Calculated properties

According to rVV10, rhombohedral Cu2SnCl6 (R3) has an orientationally averaged effective hole mass (harmonic average) of 3.235 m_0, a shear modulus (VRH average) of 8.49 GPa, a polycrystalline Young's modulus (Hill) of 22.43 GPa, a single-crystal elastic constant C11 of 43.73 GPa and a single-crystal elastic constant C12 of 20.43 GPa.